Simulation summary

1. Tl₃InS₂ (space group P3m1): r2SCAN+rVV10 density 7.73 g/cm³, energy above competing phases 88 meV/atom, cohesive energy 3.03 eV/atom, states at Fermi level 0.18 per eV per atom
2. Ba₄Nb₂O₉ (space group P6₃/m), Cu interstitial: r2SCAN meta-GGA binding energy of one added Cu atom -3.05 eV, volume that one added Cu atom takes up 8.9 Å³, change of the cell's net moment with one Cu atom added 1 μB
3. KSH (space group P21/m): r2SCAN+rVV10 shear modulus 8 GPa, Young's modulus 21 GPa
4. V2AlN (space group P63/mmc): r2SCAN+rVV10 energy of formation -0.93 eV/atom